According to r2SCAN+rVV10, a surface O atom (bonded to 2 Hf, and to Ge of the adsorbate; 0.1 Å above the adsorbate-free surface's top heavy atom) beside reacted GeCl4 (split into Cl3Ge (on Hf and O) and Cl (on Hf)) on clean (1̄11)-oriented monoclinic HfO₂ surface (adsorption density 0.76 nm⁻²) (remark: other products may be lower) has a minimum O–Hf bond length of 2.18 Å, a longest O–Hf bond length of 2.26 Å and a length of the O-Ge bond to the adsorbed species of 1.72 Å.